## zinc blende BP (F-43m, cubic), La atom occupying a B lattice site (La_{B}), q = +1, S = 1/2, La displaced from the lattice site
DFT (r2SCAN) results
remark: rough, as its electronic state depends on the k-points; rough, as an atom is too loosely held to be harmonic
k_stretch(La–P) for the 2 nearest P neighbouring La or its starting site: 12.5 eV/Å²
k_stretch(La–P) for the 3rd closest P to La among those adjacent to it or to its initial site: 11.3 eV/Å²
stretching constant k(La–P) for the 4th nearest P among atoms neighboring La or its starting site: 8.6 eV/Å²
k_stretch(La–B) for the B closest to La among those adjacent to it or to its initial site: 3.1 eV/Å²